Calculated properties

formula	symmetry	system	method	result
Co₂GaF₇	P2₁2₁2, No. 18	-	r2SCAN+U	formation energy per atom -2.57 eV per atom
PtAl4Ge5	Cmmm	-	r2SCAN meta-GGA	magnetization M 0.00 Bohr magnetons per atom
MnGaAs₂	I-42d, No. 122	(100) surface	r2SCAN meta-GGA	work function Φ 5.36 eV
SnGeO	Cmcm	-	r2SCAN+rVV10	formation energy per atom -0.91 eV per atom
CoTiN2	P3m1	(01-11) surface	r2SCAN meta-GGA	surface energy σ 1.16 J/m^2
InAlNbSe₅	C2, No. 5	-	r2SCAN+rVV10	volumetric mass density 4.97 g/cc; E_compound − E_competing phases 50 meV atom⁻¹; E_coh per atom 4.19 eV per atom
CrSn₂O₆	P-31m, No. 162	-	r2SCAN+U+rVV10	magnetization M 0.22 Bohr magnetons per atom
LaAu3C3	P2/m	-	r2SCAN meta-GGA	volumetric mass density 9.46 g/cc; E_compound − E_competing phases 599 meV atom⁻¹; E_coh per atom 5.14 eV per atom; Fermi-level density of states 0.19 per eV per atom
SrTa₃O₄	I4/mcm, No. 140	-	r2SCAN meta-GGA	maximum magnetic moment on an individual atom 0.32 μB; magnetic polarization J 0.00 T; unsigned degree of spin polarisation at EF 0.00 %; FM stabilisation energy against the most favourable competing order -65 meV per magnetic atom
Gd₃Nb₄O₃	C2/m, No. 12	-	r2SCAN meta-GGA	formation energy per atom -1.51 eV per atom
Mg₂TiS₄	Cmmm, No. 65	-	r2SCAN meta-GGA	rigidity modulus 39 GPa; tensile modulus 97 GPa
AlMo4N8	P-1	no spin	r2SCAN meta-GGA	volume per atom 20.3 Å³/atom
Ba4YZnRuMoO12	Pmmn	-	r2SCAN+U+rVV10	compression modulus 147 GPa
Na₈ZnMn₂O₃F₈	P3m1, No. 156	-	r2SCAN+U	magnetization M 0.00 Bohr magnetons per atom
Be₂GeON₂	Cc, No. 9	-	r2SCAN meta-GGA	formation energy per atom -1.37 eV per atom
Ca2Y3Co5C5	P42	double counting: fixed, bands: r2scan, kelvin: 600	r2SCAN+DMFT at 600 K with a fixed double counting, paramagnetic	paramagnetic DMFT band gap 0.0 eV; max. long-lived local moment mz (DMFT, PM phase) 0.65 μB; largest unscreened (instantaneous) local moment along one axis within DMFT 1.49 μB